{"compound": "BaCu2S2", "space_group": "Pnma", "method": "an optimally tuned hybrid (PBE-based, with a spin-orbit correction)", "theoretical difference between the minimum direct gap and the fundamental gap with the optimally tuned hybrid functional [eV]": 0.00}
{"compound": "GeAs4Se7", "space_group": "P-3m1", "method": "an optimally tuned hybrid (PBE-based, with a spin-orbit correction)", "theoretical difference between the minimum direct gap and the fundamental gap with the optimally tuned hybrid functional [eV]": 0.00}
{"compound": "bismuthinite (Bi2S3)", "space_group": "Pnma", "method": "an optimally tuned hybrid (PBE-based, with a spin-orbit correction)", "theoretical difference between the minimum direct gap and the fundamental gap with the optimally tuned hybrid functional [eV]": 0.04}
{"compound": "CuZn2InSe4", "space_group": "I-42m", "method": "an optimally tuned hybrid (PBE-based, with a spin-orbit correction)", "theoretical difference between the minimum direct gap and the fundamental gap with the optimally tuned hybrid functional [eV]": 0.00}
{"compound": "Sr2B2O5", "space_group": "P21/c", "method": "an optimally tuned hybrid (PBE-based, with a spin-orbit correction)", "theoretical difference between the minimum direct gap and the fundamental gap with the optimally tuned hybrid functional [eV]": 0.00}
{"compound": "Ba2Cu2S3", "space_group": "C2/m", "method": "an optimally tuned hybrid (PBE-based, with a spin-orbit correction)", "theoretical difference between the minimum direct gap and the fundamental gap with the optimally tuned hybrid functional [eV]": 0.43}
{"compound": "Sr3Ta4O12F2", "space_group": "R-3m", "method": "an optimally tuned hybrid (PBE-based, with a spin-orbit correction)", "theoretical difference between the minimum direct gap and the fundamental gap with the optimally tuned hybrid functional [eV]": 0.22}
{"compound": "Cu2HfSe3", "space_group": "C2/m", "method": "an optimally tuned hybrid (PBE-based, with a spin-orbit correction)", "theoretical difference between the minimum direct gap and the fundamental gap with the optimally tuned hybrid functional [eV]": 0.28}